Calculated properties

Q: What does r2SCAN+rVV10 give for the reaction Ga (adatom) + Al (top layer) → Ga (top layer) + Al (adatom) (incorporation of an adatom) on AlN(112̄0) surface without adsorbates (1.07 nm² simulation cell) (remark: includes a rearrangement of the surface)?
A: The mean length of the bonds between the gallium adatom and neighbouring substrate atoms is 2.68 Å and the average distance from the top-layer Ga atom to its bonded host neighbors is 2.12 Å.

Q: What does r2SCAN+rVV10 give for a neutral Ga atom on Si's site in clean Si(001)-(2×1) surface with Ge as the topmost atomic layer (2.36 nm² simulation cell)?
A: The avg. Ga-host bond length (Ga in atomic layer 2) is 2.42 Å, the mean length of the Ga atom's bonds to the host (in the third atomic layer (between the dimer rows)) is 2.41 Å, the mean length of the Ga atom's bonds to the host (in the third atomic layer (under a dimer row)) is 2.56 Å, the mean length of the Ga atom's bonds to the host (in the fourth atomic layer (between the dimer rows)) is 2.41 Å, the mean length of the Ga atom's bonds to the host (in the fourth atomic layer (under a dimer row)) is 2.41 Å and the average Ga–host bond length for Ga in the sixth atomic layer is 2.38 Å.

Task: estimate the r2SCAN+rVV10 result for the reaction Ga (adatom) + Al (top layer) → Ga (top layer) + Al (adatom) (incorporation of an adatom) on AlAs(110) surface without adsorbates (1.36 nm² simulation cell) (remark: includes a rearrangement of the surface).
Answer: mean length of the bonds between the gallium adatom and neighbouring substrate atoms 2.87 Å

Q: What does r2SCAN+rVV10 give for a neutral Ga atom on Si's site in Si(001)-2×1, clean, simulated with four surface dimers per cell (1.18 nm² simulation cell)?
A: The ⟨d(Ga–host)⟩ for the bonds of Ga in the top atomic layer is 2.38 Å, the avg. Ga-host bond length (Ga in atomic layer 2) is 2.41 Å, the mean length of the Ga atom's bonds to the host (in the third atomic layer (between the dimer rows)) is 2.40 Å, the mean length of the Ga atom's bonds to the host (in the third atomic layer (under a dimer row)) is 2.55 Å, the mean length of the Ga atom's bonds to the host (in the fourth atomic layer (between the dimer rows)) is 2.40 Å and the mean length of the Ga atom's bonds to the host (in the fourth atomic layer (under a dimer row)) is 2.42 Å.